First-principles data

When CaRu₂SiP in I4mm, #107 is calculated with AM05, the ΔHf is -0.86 eV atom⁻¹.

We ran optPBE-vdW on Ba2Ge3Si in P-6m2 and found that its density of states N(E) averaged over approximately EF ± 0.2 eV is 0.503 states/eV per atom.

Experimentally, BP (cubic, F-43m) has a density of 2.97 g/cm³. When wurtzite BP in P63mc is calculated with HSE06, the a is 3.183 Å, the c-axis lattice parameter is 5.277 Å, the ρ is 2.997 g/cm³, the ⟨dNN⟩ is 1.954 Å and the mean nearest-neighbour (NN) distance of phosphorus for a coordination number of 4 is 1.959 Å.

When LaY₂F₃At₆ in Cm, #8 is calculated with r2SCAN+D3(BJ) (remark: without LO-TO splitting), the highest optical phonon frequency at Γ is 273 cm^-1.

We ran BLYP on Rb₂MgI₄ in I4/mmm, #139 and found that its Debye temperature from elastic wave velocities is 102.9 K.

We ran SevenNet-0 (machine-learned potential) on ScTiW₄ in F4̄3m, #216 (using the ScTiFe₄ cell parameters) (remark: without LO-TO splitting) and found that its highest optical phonon frequency at Γ is 374 cm^-1.

When Al₂AsSbO₈ in Cmmm, #65 is calculated with HSE06, the lowest q = 0 optical phonon frequency ν_opt (minus sign if imaginary) is 174.4 cm^-1.

We ran rev-vdW-DF2 on Ni5Li in P4/mmm and found that its atomic volume is 11.0 Å3/atom.

When Mg₄AgAl in I422, #97 is calculated with BEEF-vdW, the ΔHf is -0.05 eV atom⁻¹.

We ran vdW-DF3-opt2 on WMoTaC₃ in P6̄, #174 (using the WMoCrC₃ cell parameters) and found that its density of states N(E) averaged over approximately EF ± 0.2 eV is 0.332 states/eV per atom.

When Cu₃Ge (tricopper germanide) in Pm3̄m, #221 is calculated with PBEsol, the density of states N(E) averaged over approximately EF ± 0.4 eV is 0.309 states/eV per atom.

We ran TASK on Al₂Ga₄PAs₅ in Pmm2, #25 and found that its hole effective mass (harmonic mean over directions) is 0.219 mₑ.

We ran Hartree-Fock+SOC on CdHgZn₂S₄ in P4̄2m, #111 (shear strain of +3.6% between the [110] and [001] directions) (remark: without LO-TO splitting) and found that its highest optical phonon frequency at Γ is 313 cm^-1.

When Hg₂Br₃I in Cm, #8 (P = 0.5 GPa) is calculated with LDA, the atomic volume is 29.2 Å3/atom.

We ran r²SCAN on Pt₃Si₂ in R3̄m, #166 (using the Co₃Si₂ cell parameters) and found that its ⟨dNN⟩ is 2.278 Å and its mean distance between the platinum site and the 11 closest atoms is 2.508 Å.

When In₂B₄As₃N₃ in P3m1, #156 is calculated with HSE06, the ΔHf is -0.06 eV atom⁻¹.